[DFT-PBEsol] CsFeSb (P4/nmm): mean atomic volume = 36.5 Å³/atom